At the DFT (r2SCAN) level, the Σ5 (310)[001] symmetric tilt CSL boundary of an L1_2 Al₃Sc bicrystal with hydrogen in interstitial boundary sites (0.95 solute atoms/nm²) (remark: not checked against measurements) shows a most-stable-site segregation energy, bulk Al₃Sc same-site reference, negative when bound of -0.74 eV.